Computed values

r2SCAN gives Li2CdSiS2Se2 [Cc] (+0.75% equibiaxial strain in (001)) an electron effective mass of 0.24 mₑ.

r2SCAN gives In3Ga2P4As [I-4m2] (at 3 GPa) an electron effective mass of 0.10 mₑ.